Computed values

Compound & Space group & Case & Functional & Remark & Surface energy γ [J/m²] \\
\hline
ScNi$_2$Ga (110) & Fm-3m, No. 225 & thickness t = 6.3 Å & r2SCAN meta-GGA & - & 1.52 \\
La$_6$AgGa (100) & I4/mmm, No. 139 & thickness t = 10.6 Å & PET-OMat-S (machine-learned potential) & - & 0.57 \\
MnRhNiGa (110) & F-43m, No. 216 & thickness t = 4.2 Å & r2SCAN meta-GGA & - & 1.75 \\
CuMoO$_4$ (110) & Cmcm, No. 63 & thickness t = 9.6 Å & r2SCAN meta-GGA & - & 2.19 \\
Sr$_4$SnP (101) & P4/mmm, No. 123 & thickness t = 13.1 Å & r²SCAN+D3(BJ)-ATM+SOC & doubtful: it includes the strain energy of another functional's geometry & 0.53 \\
Hf$_4$C$_2$SbAs (11-20) & P-6m2, No. 187 & thickness t = 5.1 Å & DFT (PBEsol) & - & 2.22 \\
KIrF$_6$ (11-20) & R-3m, No. 166 & thickness t = 11.4 Å & SevenNet-0 (machine-learned potential) & - & 0.06 \\
TaNb3C2 & Pmn21 & (100) surface, 9.2 Å film & SG4 & doubtful: it includes the strain energy of another functional's geometry & 3.56 \\
HfZr$_2$C$_3$ (10-10) & P-3m1, No. 164 & thickness t = 14.2 Å & WC & doubtful: it includes the strain energy of another functional's geometry & 4.00 \\
Ba$_2$Cu$_2$BiS$_5$ (010) & C2/m, No. 12 & thickness t = 6.0 Å & r2SCAN meta-GGA & - & 0.66 \\
Ag$_3$Al (11-20) & P-6m2, No. 187 & thickness t = 5.8 Å & HISS & doubtful: it includes the strain energy of another functional's geometry & 0.98 \\
BaAg$_4$As$_2$ (001) & P4$_2$/mnm, No. 136 & thickness t = 6.4 Å & vdW-DF2 & doubtful: it includes the strain energy of another functional's geometry & 0.65 \\
TaW$_3$Si$_8$ (001) & C2/m, No. 12 & thickness t = 4.0 Å & r2SCAN meta-GGA & - & 2.42 \\
Ca$_2$RuH$_6$ (111) & Fm-3m, No. 225 & thickness t = 16.4 Å & DFT-LDA & doubtful: it includes the strain energy of another functional's geometry & 0.67 \\
CdHgZnSe$_3$ (010) & Cm, No. 8 & thickness t = 10.5 Å & DFT (PBEsol) & - & 0.30 \\
Ir2Cu3Al3 & P3m1 & (11-20) surface, 4.2 Å film & SevenNet-0 (machine-learned potential) & - & 1.39 \\
MgYPt$_2$Si$_2$ (11-20) & P-3m1, No. 164 & thickness t = 10.5 Å & HSE06 hybrid DFT & doubtful: it includes the strain energy of another functional's geometry & 1.50 \\
Ga2AlB2P5 & Cm & (010) surface, 5.3 Å film & PET-OMAD-S+D3(BJ) (machine-learned potential) & - & 1.41 \\
Ba$_2$MgSn$_6$ (11-20) & P-3m1, No. 164 & thickness t = 10.4 Å & vdW-DF & doubtful: it includes the strain energy of another functional's geometry & 0.50 \\
Sc$_3$Rh (010) & Pnma, No. 62 & thickness t = 12.6 Å & HSE06 hybrid DFT & doubtful: it includes the strain energy of another functional's geometry & 1.37 \\
Li$_3$OsO$_4$ (010) & C2/m, No. 12 & thickness t = 7.2 Å & SevenNet-l3i5 (machine-learned potential) & not the ground state & 0.95 \\
Sc$_2$In$_2$S (11-20) & R-3m, No. 166 & thickness t = 8.7 Å & PET-MAD-S 1.6 (machine-learned potential) & - & 0.92 \\
MgZrRh (001) & Pnma, No. 62 & thickness t = 12.2 Å & r²SCAN+rVV10 & doubtful: it includes the strain energy of another functional's geometry & 2.14 \\
HfNb$_2$Sb (001) & Cmcm, No. 63 & thickness t = 3.6 Å & r²SCAN+SOC & doubtful: it includes the strain energy of another functional's geometry & 1.92 \\
Mg$_4$NiCu (101) & P4/mcc, No. 124 & thickness t = 8.0 Å & r2SCAN meta-GGA & - & 1.09 \\
Fe$_4$CoPt$_2$Ni (110) & P4mm, No. 99 & thickness t = 7.5 Å & HSE06 hybrid DFT & doubtful: it includes the strain energy of another functional's geometry & 2.06 \\
RhNi$_3$Si$_2$ (010) & Pmc2$_1$, No. 26 & thickness t = 6.9 Å & HISS & doubtful: it includes the strain energy of another functional's geometry & 2.41 \\
La$_2$WN$_4$ (010) & Fddd, No. 70 & thickness t = 10.6 Å & r²SCAN+SOC & doubtful: it includes the strain energy of another functional's geometry & 1.35 \\
Mg$_2$LaPd$_2$ (100) & I4/mmm, No. 139 & thickness t = 10.3 Å & PET-OMat-S (machine-learned potential) & - & 0.88 \\
Na$_4$HgP$_2$ (11-20) & R-3m, No. 166 & thickness t = 7.5 Å & MACE-MPA-0 (machine-learned potential) & - & 0.43 \\
PdAu$_4$Ag$_3$ (100) & I4/mmm, No. 139 & thickness t = 8.1 Å & PET-OMat-S (machine-learned potential) & - & 0.93 \\
Ru$_4$NiAl$_5$ (110) & P4/mmm, No. 123 & thickness t = 8.4 Å & HSE06 hybrid DFT & doubtful: it includes the strain energy of another functional's geometry & 2.38 \\